Computed values

r2SCAN predicts that V on Co's site in CoSi (P213) (remark: not checked against measurements; it's magnetic in only some functionals) has a relative formation energy of V (most stable site = 0) under extreme Co-rich conditions, at which a native defect forms at no energy cost of 2.07 eV, a relative formation energy of V (most stable site = 0) under extreme Si-rich conditions, at which a native defect forms at no energy cost of 0.00 eV and a ΔEf relative to the most stable V site (midpoint chemical potentials) of 0.39 eV.